Formula  Space group  System  Method  Remark  Zr 3d initial-state CLS (binding-energy scale, perfect-crystal reference) of one atom at a distance of 3.2 Å from the defect centre [eV]  Zr 3d initial-state CLS (binding-energy scale, perfect-crystal reference) of one atom at a distance of 3.4 Å from the defect centre [eV]  Zr 3d initial-state CLS (binding-energy scale, perfect-crystal reference) of one atom at a distance of 3.5 Å from the defect centre [eV]  Hf 4f initial-state CLS (binding-energy scale, perfect-crystal reference) of one atom at a distance of 3.5 Å from the defect centre [eV]  Hf 4f initial-state CLS (binding-energy scale, perfect-crystal reference) of one atom at a distance of 3.6 Å from the defect centre [eV]  Zr 3d initial-state CLS (binding-energy scale, perfect-crystal reference) of one atom at a distance of 3.7 Å from the defect centre [eV]
ordered Hf0.5Zr0.5O2  Pc, No. 7  Au substitutional on Hf, defect with net charge +1 in the polar orthorhombic polymorph, (001) planes occupied alternately by hafnium and zirconium  r²SCAN  such values missed their lab check, which had only other elements  0.26  0.17  0.19  0.22  0.17  0.16